{"compound": "hexagonal lanthanum sesquioxide", "system": "substitutional Mn on the La site, charge +2, spin 1, about C3v symmetry, nucleus: La with 7 O at 2.35 to 2.73 Å, 4.03 Å from the atom with the most spin, mean of 6 alike", "method": "HSE", "remark": "hardly checked against measurements for such a metal; the isotropic part lacks core polarization", "isotropic ¹³⁹La hyperfine coupling a [MHz]": 0.92, "axial ¹³⁹La hyperfine coupling b (A∥ = a + 2b) [MHz]": -0.39}
{"compound": "the reaction Rh(C2H4)2(acac)* → Rh(C2H4)(acac)* + C2H4* on Rh(111) precovered with 10.2 H per nm²", "system": "1.57 nm² cell, acac: acetylacetonate", "method": "harmonic transition-state theory on rev-vdW-DF2", "remark": "this method missed its lab check on clean surfaces' barriers; DFT didn't follow the whole path; may be too fast, as any rise to the separated fragments isn't counted", "log10 of the forward rate constant in s⁻¹ (200 °C)": 8.7, "log10 of the forward rate constant in s⁻¹ (300 °C)": 9.7, "log10 of the forward rate constant in s⁻¹ (400 °C)": 10.4, "log10 of the reaction probability per collision from the gas (300 °C, if the layer doesn't block it)": 0.0}